Calculated properties

With HSE06, we obtain for Ga4PBi2Sb in P-42m, #111 an average DOS within approximately ±0.4 eV of the Fermi level of 0.033 states/eV per atom.

Calculations on I incorporated on the Cl sublattice (I_Cl) in Bi4BaO6Cl2 in I4/mmm, #139 (1/4 substitution) with HSE06+D3(BJ) yield an average DOS within approximately ±0.4 eV of the Fermi level of 0.071 states/eV per atom.

Calculations on RhRu3Zr4 in Amm2, #38 with PBEsol yield an average DOS within approximately ±0.4 eV of the Fermi level of 0.578 states/eV per atom and a highest Gamma-point phonon wavenumber of the calculated cell of 241.2 1/cm.

Calculations on N incorporated on the S sublattice (N_S) in Hf4SeS in P-6m2, #187 (1/4 substitution) with MS-PBEl yield an average DOS within approximately ±0.4 eV of the Fermi level of 0.362 states/eV per atom.

With rMS-RPBEl, we obtain for Au incorporated on the Ag sublattice (Au_Ag) in AgW4 in I4/m, #87 (1/5 substitution) an average DOS within approximately ±0.4 eV of the Fermi level of 0.758 states/eV per atom.

Calculations on PtNi3Rh4Ge4 in P-43m, #215 with HSE06 yield an average DOS within approximately ±0.4 eV of the Fermi level of 0.348 states/eV per atom, a Hill shear modulus of 62.73 GPa, a Young's modulus (Voigt–Reuss–Hill average) of 169.7 GPa, a highest Gamma-point phonon wavenumber of the calculated cell of 294.4 1/cm, an enthalpy of mixing ΔH_mix from the F-43m end members RhPtGe and RhNiGe of 11.43 meV atom⁻¹ and a Voigt-Reuss-Hill Poisson ratio ν_VRH of 0.353.

Calculations on neutral F in an interstitial position (F_i) in MoTiS2Se2 in P3m1, #156 (cell size N_atoms = 24) with HSE06+D3(BJ) (remark: doubtful: the cell, or its vacuum, may be too small for this result) yield an average DOS within approximately ±0.4 eV of the Fermi level of 0.137 states/eV per atom.

Calculations on Re incorporated on the Pt sublattice (Re_Pt) (next to 12 Pt) in CuPt7 in Fm-3m, #225 (1/28 substitution) with r²SCAN+rVV10 yield an average DOS within approximately ±0.4 eV of the Fermi level of 0.986 states/eV per atom.

Calculations on a neutral native Ir interstitial (Ir_i) in Ir5Ti6 in Cmmm, #65 (cell size N_atoms = 33) with HLE17 yield an average DOS within approximately ±0.4 eV of the Fermi level of 1.088 states/eV per atom.

Calculations on Cd incorporated on the Ge sublattice (Cd_Ge) in β-MoGe2 in I4/mmm, #139 (x_Cd = 10%) with r²SCAN+SOC yield an average DOS within approximately ±0.4 eV of the Fermi level of 0.382 states/eV per atom.

With HSEsol, we obtain for a neutral vacant Bi site (Va_Bi) in BiSn2Ba5 in I4/mcm, #140 (cell size N_atoms = 32) an average DOS within approximately ±0.4 eV of the Fermi level of 0.463 states/eV per atom.

With PBEsol, we obtain for neutral antisite Mg on the Sc sublattice (Mg_Sc) in InSc2MgN in P4/mmm, #123 (cell size N_atoms = 30) an average DOS within approximately ±0.4 eV of the Fermi level of 0.313 states/eV per atom.

Calculations on Pb incorporated on the Ti sublattice (Pb_Ti) (next to 6 N) in Al2Ti5CN2 in R-3m, #166 (1/20 substitution) with r²SCAN+rVV10+SOC yield an average DOS within approximately ±0.4 eV of the Fermi level of 0.430 states/eV per atom.

With HSE12, we obtain for neutral Li in an interstitial position (Li_i) in SnZrS3Te in P3m1, #156 (cell size N_atoms = 24) an average DOS within approximately ±0.4 eV of the Fermi level of 0.168 states/eV per atom.

With HSE06, we obtain for Zn substituting for Al (5-fold site) in Ti2CoCu3Al2 in Pm (1 in 8) an average DOS within approximately ±0.4 eV of the Fermi level of 0.427 states/eV per atom.

With r²SCAN, we obtain for ZrTa2Al4 in I4/mmm an average DOS within approximately ±0.4 eV of the Fermi level of 0.380 states/eV per atom.

Calculations on Cd incorporated on the vanadium sublattice (Cd_V) in D022 Pt3V in I4/mmm, #139 (1/8 substitution) with HISS yield an average DOS within approximately ±0.4 eV of the Fermi level of 0.523 states/eV per atom, a spin polarization near the Fermi level of 29.07 %, a total magnetization of the cell of 8.875 μB and a maximum site-projected spin moment of 2.009 μB.

Calculations on a neutral vacant Ni site (Va_Ni) (14-fold site) in Al5Ni2CoRu2 in P4mm, #99 (cell size N_atoms = 40) with PBEsol yield an average DOS within approximately ±0.4 eV of the Fermi level of 0.466 states/eV per atom.

With HSE06, we obtain for a neutral vacant N site (Va_N) in GaInNAs in Pmm2, #25 (cell size N_atoms = 32) an average DOS within approximately ±0.4 eV of the Fermi level of 0.146 states/eV per atom.

With r²SCAN-L, we obtain for Ga4Zn3AgY2 in P-4m2, #115 an average DOS within approximately ±0.4 eV of the Fermi level of 0.345 states/eV per atom.

With r²SCAN, we obtain for Cu3Pt6W2Mo in Cmmm, #65 an average DOS within approximately ±0.4 eV of the Fermi level of 0.505 states/eV per atom and an enthalpy of mixing ΔH_mix from the P4/mmm end members WPt2Cu and MoPt2Cu of -1.354 meV atom⁻¹.

Calculations on Al2Cu2Co in I4mm, #107 with r²SCAN yield an average DOS within approximately ±0.4 eV of the Fermi level of 0.437 states/eV per atom, a spin polarization near the Fermi level of -23.73 % and a maximum site-projected spin moment of 0.933 μB.

Calculations on a neutral vacant Cu site (Va_Cu) (14-fold site) in Ga2Cu5Mg in P4/mmm, #123 (cell size N_atoms = 32) with PBEsol yield an average DOS within approximately ±0.4 eV of the Fermi level of 0.278 states/eV per atom.

With LDA, we obtain for Ge substituting for As (site 3 of 3) in La2Rh3NiAs4 in P-4m2 (25% Ge) an average DOS within approximately ±0.4 eV of the Fermi level of 0.625 states/eV per atom.